NaCl-type sodium bromide, +2.25% shear, axes [110] and [001] by r²SCAN+D3(BJ)-ATM -> energy relative to the unstrained cell 0.449 meV/atom, shear stress 0.249 GPa
Ag2ZnPbTe4 [I-42m], at 4 GPa by r²SCAN+SOC -> volume 30.5 Å³/atom
CuSnSb [P3m1] by HSE06 (remark: doubtful: it relaxed to a cell whose proportions differ from the given one's by over 8%) -> lowest optical phonon at the zone centre (negative if imaginary) 89.16 cm⁻¹
KBaAs [P63/mmc] by evGW@r²SCAN -> calculated band gap 1.53 eV